Calculated properties

Formula; Space group; Case; Theory; Remark; DOS within ~0.2 eV of EF [states/eV per atom]
InWO3; Pm-3m; -; DFT-PBE; doubtful; 0.239
Pd2CuAl; P-6m2; at 4 GPa; DFT-PBEsol; -; 0.494